* film of Mg(10-11) on KSnAs(10-10): r2SCAN+rVV10 (remark: this method failed a lab check: work of separation) ideal work of separation 0.723 J m⁻²